DFT results

TiBr4_ads → TiBr3_ads + Br_ads on silicon-terminated TiSi2(111) with the C54 structure
functional: harmonic transition-state theory on RPBE//rev-vdW-DF2
log10(k_rev/s⁻¹) at 300 °C, per site at unit coverages: 8.3
log10 of the reactive sticking coefficient at 300 °C: -10.9

the gas-phase reaction P(iBu)3 → PH(iBu)2 + Me2C=CH2
functional: r²SCAN-D4//PBE0-D3(BJ)
remark: not checked against measurements
molar enthalpy of reaction, Δ_rH_m, at 298 K: 95.2 kJ mol⁻¹

β-phase ZrF4(-111), reaction Zr* + 4 F* + SiBr4(g) → Zr vacancy + ZrF3Br(g) + SiFBr3(g) at a top Zr atom (originally bonded to 6 F), in-plane supercell area: 1.80 nm2
functional: r²SCAN+rVV10
remark: this method missed its lab check on which materials etch
overall reaction energy per atom removed: 2.37 eV

the aqueous cleavage of the Si-N bond of Si(NH2)3-NHSiF3 (a cluster model of silicon nitride) by OH⁻, 3 further explicit waters, etchant at 1 mol/L, associative path
functional: ωB97M-V/C-PCM//B3LYP-D4
remark: this method missed its lab check; ωB97M-V's Si-N barriers are far below those from measured etch rates
Gibbs energy of activation at 25 °C taken as the largest increase from the reactants or any preceding minimum: 72.2 kJ mol⁻¹
log10 of the per-bond transition state theory rate in s⁻¹ at 25 °C in 1 M etchant: 0.1

cubic InAs (indium arsenide) (F-43m), As on In's site at the antiphase boundary on (110), after a lateral shift from the ideal structure, charge state 0
functional: DFT-r2SCAN
remark: not checked against measurements
segregation energy at the site closest to the fault plane (negative = bound): -0.438 eV

removal of CO from gaseous Ni(C2H4)(CO)2 to leave Ni(C2H4)(CO)
functional: r²SCAN-D4//ωB97X-D3(BJ)
remark: not checked against measurements
energy required to break the bond at T = 0 K: 1.93 eV

gaseous Mo(OMe)⁻, anion of: methoxomolybdenum
functional: ωB97M-V//ωB97X-D3(BJ)
2S+1 (ground state): 5

pair of neutral C and I atoms in vacuum, most stable electronic state found, E = 0 for the dissociated atoms
functional: scalar-relativistic CCSD(T)
remark: not checked against measurements
potential energy of interaction with the atoms 0.5 Å apart: 696.2 eV
potential energy of interaction with the atoms 0.6 Å apart: 401.4 eV
potential energy of interaction with the atoms 0.7 Å apart: 242.7 eV
potential energy of interaction with the atoms 0.8 Å apart: 154.1 eV
potential energy of interaction with the atoms 0.9 Å apart: 100.6 eV
potential energy of interaction with the atoms 1 Å apart: 65.99 eV

[1-210]-tilt (30-31) symmetric grain boundary in hexagonal close-packed ruthenium
functional: DFT-r2SCAN
remark: a lower structure may exist; may depend on the cell's size
radius of the largest sphere that contains no nucleus: 2.12 Å

wurtzite Al0.67Sc0.33N doped with Mg on 12.5% of cation sites and charge-compensated by vacancies on 4.17% of the N sites, cell relaxed to zero stress, single Al26Sc16Mg6N46 SQS, all units switched together via the layered hexagonal phase
functional: r²SCAN+rVV10
remark: not checked against measurements; probably an upper bound
polarisation switching barrier: 23.2 meV per formula unit

rock salt-type AlN:Sc (45.8% of cations), cell and ions relaxed to zero stress, single Al26Sc22N48 SQS cell
functional: r²SCAN+rVV10
cell volume per cation: 19.49 Å3

one Cl atom on free-standing graphene with a six-atom hole (one ring) whose 6 rim atoms each carry one H
functional: RPBE-D3(0) on r²SCAN+rVV10 geometries
remark: r2SCAN+rVV10 missed the one such barrier measured; partly strain, at r2SCAN+rVV10's lattice constant
permeation barrier across the sheet relative to the landing site: 1.57 eV
energy at the translocation transition state referenced to the gas-phase atom: -0.13 eV
energy relative to ½ Cl2 (at the transition state for passing through): 1.17 eV

the gas-phase dissociation RuCp(allyl)⁻ → Ru(allyl) + Cp⁻
functional: ωB97M-V//ωB97X-D3(BJ)
remark: not checked against measurements
0 K dissociation energy: 3.19 eV

gas-phase dissociation IrCp(CO)(NCMe)⁺ → IrCp(CO) + MeCN⁺, NCMe: acetonitrile
functional: ωB97M-V//ωB97X-D3(BJ)
remark: not checked against measurements; a ground state's spin is unsure
0 K dissociation energy: 7.50 eV

monoclinic InGaZnO4 (indium gallium zinc oxide) (P2/m), lithium replacing zinc complexed with fluorine replacing oxygen, Ga and Zn ordered in rows, charge +2, spin 1, on the O site with 3 In and 1 Zn at a mean 2.12 Å, about C1 symmetry, nucleus: Ga with 5 O at 1.85 to 2.09 Å, 1.97 Å from the atom with the most spin, mean of 2 alike
functional: DFT-HSE06
remark: the isotropic part lacks core polarization
⁶⁹Ga principal hyperfine coupling constant (smallest in magnitude): -32.4 MHz
intermediate-magnitude principal value of the ⁶⁹Ga hyperfine tensor: -33.6 MHz
⁶⁹Ga A-tensor eigenvalue of largest magnitude: -34.5 MHz

Ru-rich APB in CsCl-structure RuAl, boundary plane (1 1 1), APB vector 1/2[1 -1 1]
functional: DFT-r2SCAN
remark: not checked against measurements
γ_APB at μ_Al = μ_Al(elemental): 2.188 J/m^2